* (2×1)-reconstructed Si(100) carrying one F on every dimer atom, etch step (*Si)2(*SiF)Si• + PF5(g) → (*Si)2(*SiF)SiF + PF4(g) (the dangling bond taking F from PF5), in-plane supercell area: 1.18 nm2: r²SCAN+rVV10 (remark: the path was followed in a higher electronic state) zero-point correction to the adsorption energy before reaction 0.02 eV
* low-cristobalite SiO2(101) carrying 4.9 single silanol (≡Si–OH) sites per nm², etch step (*O)2SnF2 + H2O(g) → (*O)SnF2(OH) + *OH (H2O breaking the Sn-O back bond; once the site has reacted with 1 HF; Sn in place of the reacting Si atom; the site also has a dative bond to *OH), lateral cell size: 1.63 nm²: r²SCAN+rVV10 zero-point correction to the adsorption energy before reaction 0.11 eV, zero-point correction to the reaction energy (from the separated reactants to the product) 0.07 eV
* 4H-SiC(0001) with single-bilayer steps and hydrogen passivation everywhere but the reaction site, reaction BH3(g) → BH2* + H* (dissociative adsorption; BH2 goes to the C atom and H to the Si atom) at an atom of a step's edge and a top atom bonded to it (bare C and bare Si), 2.62 nm² simulation cell: r²SCAN+rVV10 (remark: the adsorbed state is at another site) zero-point correction to the adsorption energy before reaction 0.12 eV
* hydroxylated monoclinic HfO2(001) surface bearing 7.6 bridging OH/nm², etch step *Hf + *OH + HBr(g) → *Hf-Br + H2O(g) (HBr turning OH into H2O), in-plane supercell area: 1.06 nm2: r²SCAN+rVV10 zero-point correction to the adsorption energy before reaction 0.05 eV, zero-point correction to the reaction energy (from the separated reactants to the separated products) 0.05 eV